Computed values

At the harmonic transition-state theory on rev-vdW-DF2 level, the reaction Ir(C2H4)2(acac)* → Ir(C2H4)2* + acac* on Ir(111) precovered with 23.0 B per nm² (1.61 nm² cell, acac: acetylacetonate) (remark: this method missed its lab check on clean surfaces' barriers; the layer has a lower arrangement that the search missed; the barrier may be too high, as the path starts above the reactants' lowest state; the search may have missed a lower arrangement of the layer; the saddle is mainly another motion than the bond's breaking; may be too fast, as any rise to the separated fragments isn't counted) shows a log10(k1/s⁻¹), forward step, T = 200 °C of 7.0, a log10(k1/s⁻¹), forward step, T = 300 °C of 8.2, a log10(k1/s⁻¹), forward step, T = 400 °C of 9.1 and a log10 of the reaction probability per gas-surface collision at 300 °C of 0.0. According to r2SCAN+rVV10, the reaction O-H* + Sn(OMe)4 → O-Sn(OMe)3* + MeOH (first ligand exchange) on hydroxylated bixbyite In2O3(111) surface with a bridging OH density of 3.4 nm⁻² (1.78 nm² slab cell) (remark: the saddle may be that of another motion) has a d(H–O) at the TS (bond formed) of 0.97 angstrom, a d(Sn–O) at the TS (bond formed) of 2.00 angstrom, a transition-state interatomic distance of the O–H bond broken in the reaction of 2.09 angstrom, a transition-state interatomic distance of the Sn–O bond broken in the reaction of 2.31 angstrom and a lower-bound estimate of the transition structure's imaginary frequency of 36 1/cm. According to ωB97M-V//ωB97X-D3(BJ), the gas-phase dissociative electron attachment e⁻ + SeMe(NEt2) → Se(NEt2)⁻ + CH3 (remark: not checked against measurements) has a 0 K thermochemical limit for the reaction of 0.73 eV. At the harmonic transition-state theory on RPBE//rev-vdW-DF2 level, the splitting of surface-bound (CH3)2NNH2 into surface-bound CH3N(CH2)NH2 and H on the ruthenium (0001) surface already carrying 1.9 cyclopentadienyl ligands per square nanometer (simulation cell of 1.59 nm² in the surface plane) (remark: any barrier to entering the layer is left out; may be too fast, as any rise to the separated fragments isn't counted) shows a log10 of the unblocked reaction probability per gas-surface encounter at 300 °C (no blocking by the layer) of -13.8. According to hybrid DFT (HSE06), the vacancy-nitrogen pair (V_{Ga}–N_{P}) in zincblende gallium phosphide (energetically preferred configuration in each charge state) (remark: not checked against measurements) has an algebraically smallest eigenvalue of Pij, the elastic dipole tensor, in the -3 charge state with EF at the valence-band edge (positive if the crystal expands) of -15.8 eV, an elastic dipole tensor, middle principal component, q = -3, EF at VBM, positive if the defect expands the lattice of -15.8 eV and a most positive principal value of the elastic dipole tensor for charge state -3, Fermi level pinned at the VBM (positive for an expansive defect) of -8.6 eV. According to rev-vdW-DF2, decomposition of adsorbed Al(CH3)3 to adsorbed Al(CH3)2 and adsorbed CH3 on the Rh(100) surface (remark: this method missed its lab check; it probably has a faster way to split) has a barrier height from the adsorbed reactant to the transition state of 0.03 eV and a transition-state energy referenced to the vapor-phase reactant of -2.30 eV. According to DFT (r2SCAN), an O atom (bonded to 2 Ga and 1 Zn; 2.07 Å from the defect) at an O vacancy (charge +2; the missing O was bonded to 3 Ga; nearest metals Ga at 1.5 Å, Ga at 2.0 Å, Ga at 2.8 Å, Ga at 3.0 Å and Ga at 3.4 Å) in amorphous Ga-Zn oxide (Ga:Zn = 5:1) (remark: such values missed their lab check; a learned potential made the glass) has a ¹⁷O NMR quadrupolar coupling parameter C_Q of 6.33 MHz and a η (EFG) of 0.36. At the r2SCAN with HSE06 band edges level, substitutional beryllium on the aluminum site (Be_{Al}) in Al7BN8 (space group #8) (chemically ordered alloy, 4b position with a first shell of 4 N at a mean radius of 1.90 Å, growth most favourable to this defect, μ − μ_element = -1.33 eV for Be and -2.23 eV for Al) (remark: the host itself is unstable; the chemical potentials are unsure; not checked against measurements) shows a defect formation energy at the valence band maximum (q = +3) of -0.98 eV, a defect formation energy at the valence band maximum (q = +2) of -1.05 eV, a defect formation energy at the valence band maximum (q = +1) of -0.23 eV, a defect formation energy at the valence band maximum (q = 0) of 1.87 eV, a defect formation energy at the valence band maximum (q = -1) of 3.35 eV and a defect formation energy at mid-gap of 0.80 eV. According to DFT-PBEsol, La,Nb co-doped antipolar orthorhombic Pbca HfO2 with 6.25% La and 6.25% Nb on the cation sites (in-plane lattice fixed to the polar phase's (001) plane at 0% biaxial strain, most stable orientation of this phase, one Hf28La2Nb2O64 special quasirandom structure) (remark: not checked against measurements) has a ΔE vs. polar Pca21 film of -12.4 meV per formula unit. According to r2SCAN with a full core hole, an O atom (of a hydroxyl; neighbours In at 2.19 Å (which has 6 O), In at 2.34 Å (6 O), In at 2.49 Å (6 O); H at 0.979 Å; 0.98 Å from the defect) at interstitial H (charge +1; as a hydroxyl; nearest metals In at 2.5 Å, In at 2.7 Å, In at 2.7 Å, In at 2.8 Å and In at 2.9 Å) in a-InGaO (In:Ga = 2:1) (1 eV broadening, energies calibrated against the measured ZnO peak) (remark: such values missed their lab check; a learned potential made the glass) has an oxygen K-edge XAS onset (0.25 Mb cross-section threshold) of 532.76 eV, a normalized first moment of the O K-edge XAS spectrum over 528–548 eV of 539.16 eV, an energy of the 1st of 3 peaks in the oxygen K-edge X-ray absorption spectrum of 534.3 eV, an O K-edge absorption peak energy (2nd of 3 peaks) of 536.3 eV and an oxygen K-edge NEXAFS peak position (3rd peak out of 3) of 538.5 eV. At the HSE06-D3(BJ)//r2SCAN+rVV10 level, the reaction Mn(HCOO)* + Cl* → Mn vacancy + MnCl(HCOO)(g) at a top Mn atom (originally bonded to 5 Cl) on MnCl2(10-14) (lateral cell area of 1.58 nm²) (remark: not checked against measurements) shows an E_des(etch product) of 3.00 eV. According to r2SCAN molecular dynamics, one impact of a neutral 25 eV Ar atom on fluorinated monoclinic HfO2(-111), with 18.3 F per nm², after adding 3.1 HF per nm² (normal-incidence trajectory, lateral offset 1.60 Å from F (2.5 Å below top) and 0.76 Å from F (3.6 Å below top), T = 0 K, evaluated when the force on the projectile is greatest) (remark: the total energy wasn't well conserved; one trajectory, not a mean) has a kinetic energy (KE) of the impinging particle of 8.91 eV. At the CCSD(T)//ωB97X-D3(BJ) level, the gas-phase ligand exchange SiH(CH3)3 + GeH4 → SiH2(CH3)2 + GeH3CH3 (remark: not checked against measurements; its basis overbinds saddles with such heavy atoms, so the barrier is probably too low) shows a singlet TS enthalpy relative to isolated reactants (T = 298 K) of 328.6 kJ mol⁻¹. According to PBEsol on rescaled r2SCAN geometries, a free-standing 0.5 nm thick (100) film of Al2Sc (space group Fd-3m) (5 atomic layers, both faces Al-terminated) (remark: not checked against measurements) has an energy per atom relative to the bulk crystal at 0 K (excess atoms referenced to Al metal) of 0.619 eV/atom and an excess energy per unit nominal surface area at 0 K with metallic aluminum as the reference for surplus atoms of 1.40 J m-2. At the r2SCAN on HSE06 geometries level, a vacancy on the gallium sublattice (V_{Ga}) in beta-gallium oxide (charge +1, spin 1, on the Ga site with 4 O at a mean 1.84 Å, about C1 symmetry, nucleus: Ga with 6 O at 1.91 to 2.17 Å, 8.55 Å from the atom with the most spin) (remark: a lower, rearranged state exists; the state is in doubt; the isotropic part lacks core polarization; in a test radical the isotropic part was over 25% off the all-electron value) shows a ⁶⁹Ga isotropic hyperfine coupling of -12.8 MHz and a dipolar hyperfine coupling T(⁶⁹Ga) (A∥ = A_iso + 2T) of 0.59 MHz. According to rev-vdW-DF2//r2SCAN+rVV10, the reaction Ta-O-H* + SiH3(NiPr2) → Ta-O-SiH3* + HNiPr2 (next cycle's ligand exchange; following O-H* + TaCl5 → O-TaCl4* + HCl and then O-TaCl4* + H2O → O-TaCl3(OH)* + HCl and then O-TaCl3(OH)* + H2O → O-TaCl2(OH)2* + HCl and then O-TaCl2(OH)2* + H2O → O-TaCl(OH)3* + HCl and then O-TaCl(OH)3* + H2O → O-Ta(OH)4* + HCl; the grafted Ta is bonded to one O and one OH of the surface) on (101) face of α-cristobalite (SiO2) bearing 4.9 single silanols (≡Si–OH) per square nanometre (periodic cell with a 1.63 nm² cross section) (remark: r2SCAN+rVV10 missed its lab check on barriers; a barrierless path may exist; a higher saddle may lie on the way; the saddle covers only a later part of the step; the saddle covers only part of the step) has a reverse barrier from the adsorbed products of 0.34 eV. According to DFT-PBEsol, La/V co-substituted Pca2₁ Hf0.5Zr0.5O2 (La on 9.38% of cation sites, V on 9.38% of cation sites) (at zero stress, single quasirandom Hf13Zr13La3V3O64 supercell without domain walls, tensor axes: 1 long axis, 3 along P (P = 0 in fluorite)) (remark: not checked against measurements; the polar phase is strongly distorted; uncertain, as one strain is very soft; functionals disagree widely) has a piezoelectric coefficient d33 of -16.9 pm/V. At the LAK on r2SCAN geometries level, a Zn atom (bonded to 4 O; 3.48 Å from the defect) at an O vacancy (charge 0; the missing O was bonded to 1 In and 2 Zn; nearest metals Zn at 1.6 Å, Zn at 1.7 Å, In at 1.8 Å, Zn at 2.8 Å and In at 3.0 Å) in a-InGaZnO (In:Ga:Zn = 1:1:4) (remark: such values missed their lab check; a learned potential made the glass) shows a ⁶⁷Zn quadrupole coupling C_Q (eQV_zz/h) of 15.2 MHz. According to LAK on r2SCAN geometries, an O atom (bonded to 1 In, 2 Ga and 1 Zn; 2.67 Å from the defect) at an O vacancy (charge 0; the missing O was bonded to 1 In, 1 Ga and 2 Zn; nearest metals Ga at 1.5 Å, Zn at 1.7 Å, Zn at 2.1 Å, In at 2.4 Å and Zn at 3.4 Å) in a-InGaZnO (In:Ga:Zn = 4:2:3) (remark: such values missed their lab check; a learned potential made the glass; the sign means little, as η is near 1) has a ¹⁷O NMR quadrupolar coupling parameter C_Q of 3.76 MHz. At the optB88-vdW//rev-vdW-DF2 level, HN(CH3)2* → N(CH3)2* + H* on the Al-terminated D0₂₃ ZrAl3(110) surface (remark: the same calculation in rev-vdW-DF2 missed its lab check) shows a barrier height from the adsorbed reactant to the transition state of 1.01 eV and a transition-state energy referenced to the vapor-phase reactant of -0.27 eV. According to LAK on r2SCAN geometries, cubic SrTiO3 (Pm-3m) doped with Sn on 3.7% of the Ti sites (6.2×10²⁰ cm⁻³) (periodic dopants in the neutral charge state, lattice vectors of the r2SCAN-relaxed undoped host, spin-orbit effects omitted) (remark: not checked against measurements; forms that distort the whole host were lower) has a ratio of doped to pristine conduction band velocity where EF would lie with one electron per dopant, corrected for the array's zone folding of 1.01, an unfolded conduction band (CB) weight at the Fermi level for an electron density equal to the dopant density of 75 %, a projection of the conduction band onto Sn atoms at the Fermi energy for one electron per dopant atom of 0.0 % and a projected weight of the undoped conduction band on the atom to be replaced, at the level one electron per dopant would reach of 3.6 %. According to r2SCAN+rVV10, an F atom (bonded to Si, and to Ti of the surface; one of 2 alike) of intact adsorbed SiF4 on bare anatase TiO2(101) (coverage 0.86 per nm²) (remark: at best metastable, as a reacted form is lower) has a fluorine–silicon bond length of 1.72 angstrom, a F–Ti bond length to the surface of 2.10 angstrom and a vertical position with respect to the top non-H surface atom prior to adsorption of 1.2 angstrom. At the PBEsol on HSE06 geometries level, the nitrogen-nitrogen pair (N_{O}–N_{O}) in cubic yttrium oxide (space group #206) (charge +3, spin 1/2, about C1 symmetry, nucleus: N with 1 N at 1.18 Å and 3 Y at 2.42 to 2.78 Å, part of the defect, 1.18 Å from the atom with the most spin) shows an a_iso(¹⁴N) of 2.70 MHz, a dipolar hyperfine coupling T of ¹⁴N (A∥ = A_iso + 2T) of 21.0 MHz, a CQ(¹⁴N) of 4.60 MHz and a spin density integrated over the atom's Voronoi cell of 0.404 electrons. At the RPBE at r2SCAN's lattice level, the boron-aluminum pair (B_{Mg}–Al_{Mg}) in MgO (magnesium oxide) (space group #225) (charge +2, Cs symmetry, local vibrational mode: the highest of 4) (remark: its lab check passed, but had no case like this) shows a harmonic mode frequency ω (78-site supercell, Brillouin zone sampled at one point) of 1131 1/cm. At the r2SCAN+rVV10 level, Sr,Nb co-doped antipolar orthorhombic Pbca ZrO2 with 3.12% Sr and 6.25% Nb on the cation sites (relaxed lattice parameters and positions (zero stress), one Zr29Nb2SrO64 SQS, no configurational averaging) shows a CN_eff(O) of 3.4 and an average first-shell bond length of O of 2.140 angstrom. At the HSE06 ΔSCF on r2SCAN+rVV10 geometries level, an F atom (bonded to C; one of 6 alike) of intact adsorbed hexafluoroacetylacetone (enol) on hydroxylated wurtzite ZnO(0001), with 5.6 bridging OH per nm² (coverage 0.92 per nm²) (remark: its lab check passed, but had no case like this; the slab has an unscreened polarization field; the slab's own field lowers the top's lines by roughly 0.2 eV against the substrate's; a bond of the surface opens) shows a BE(F 1s) relative to E_vac of the surface prior to adsorption (single-line experimental calibration) of 691.22 eV. At the G0W0@ωB97X-D3(BJ)//ωB97X-D3(BJ) level, gaseous Cu(acac)(py) (name: (acetylacetonato)(pyridine)copper) (remark: not checked against measurements) shows an ionization energy of occupied level 7, counted from the highest, degenerate levels grouped of 10.3 eV, an ionization energy of occupied level 8, counted from the highest, degenerate levels grouped of 11.3 eV, an ionization energy of occupied level 9, counted from the highest, degenerate levels grouped of 11.5 eV, an ionization energy of occupied level 10, counted from the highest, degenerate levels grouped of 12.1 eV, an ionization energy of occupied level 11, counted from the highest, degenerate levels grouped of 12.2 eV and an ionization energy of occupied level 12, counted from the highest, degenerate levels grouped of 12.9 eV. At the DFT (r2SCAN) level, diffusion of the interstitial N along the (131) twin boundary in C54 TiSi2 (with a the shortest axis and c the longest) (remark: not checked against measurements) shows a point-defect segregation energy from bulk TiSi2 (negative if exothermic) of -1.00 eV. According to r2SCAN+rVV10, a Se vacancy with added H near the interface of amorphous Al2O3 on monolayer WSe2 (z = 1.6 Å into the WSe2 monolayer, with z = 0 at interface 1) (remark: one site in one model; shallow levels aren't counted; the passivant doesn't stay bonded at the defect; includes a wider rearrangement of the stack; the defect moves or rebonds away from this site; its depth differs with its charge) has a thermodynamically stable charge state for a Fermi energy at the VBM of single-layer WSe2 of 1 e and a lowest-energy charge state when the Fermi level is at the conduction band edge of the WSe2 monolayer of -1 e. According to r2SCAN+rVV10, O diffusion along the coincidence interface of Ir(111) with two sheets of graphene (matched at 13:16 surface cells, rotated by 13.9°, graphene strained by -0.5% and -0.5%) (remark: the same calculation in r2SCAN missed its lab check; an idealized interface) has a Q = E_f + Em along [-101] (E_f = 0 if no defect must form) of 0.82 eV, a Q = E_f + Em along [1-21] (E_f = 0 if no defect must form) of 0.82 eV, a minimum activation energy over directions, referenced to bulk diffusion of -2.01 eV and an activation energy in the easiest direction minus the bulk value, plus the segregation energy of -5.71 eV. According to r2SCAN+rVV10, the etch step H(g) → H (on the site's neighbour Si), with the surface's Si-Si parted (the first reaction of H• near the Sn-Si back bond of (*Si)2(*SiH)SnH; Sn in place of the reacting Si atom) on Si(100)-(2×1), with one H on each dimer atom (1.18 nm² cell) has a change Δp in the outward component of the cell's electric dipole moment from the starting surface to the final state with products adsorbed of -0.08 e Å. According to HISS, B on C's site next to a vacancy of Si in 4H-SiC (space group P63mc) (on the hexagonal site of Si and the quasi-cubic site of C, net spin 1 μB at charge +2 and 0 μB at charge +1, in a metastable form at charge +1) (remark: it has rearranged away from the named sites; a lower state was found; one charge is never the lowest (negative U); the same atoms are lower as another defect; such values missed their lab check) has a ΔE_rel at q = +2, initial geometry q = +1 of 0.41 eV, a Huang-Rhys parameter for charge state +2, from the relaxed geometry of charge state +1 of 6.2, an energy of the effective phonon mode at charge +2, 1D configuration coordinate for the +2/+1 transition of 59 meV, a ΔE_rel at q = +1, initial geometry q = +2 of 0.47 eV, a Huang-Rhys parameter for charge state +1, from the relaxed geometry of charge state +2 of 6.9 and an energy of the effective phonon mode at charge +1, 1D configuration coordinate for the +2/+1 transition of 61 meV.